Computed values

GLLB-SC run on BaCaMgTe₃ (space group No. 63), -1.5% biaxial strain in the (100) plane finished: theoretical energy band gap = 3.0 eV
hybrid DFT (HSE06) run on K₂Al₂P₂S (space group No. 12) finished: theoretical energy band gap = 2.9 eV
PBE0 run on In₆GaP₃As₄ (space group No. 160) finished: theoretical energy band gap = 1.3 eV
DFT (PBEsol) run on Ti2SiN (space group R3m) finished: theoretical energy band gap = 0.0 eV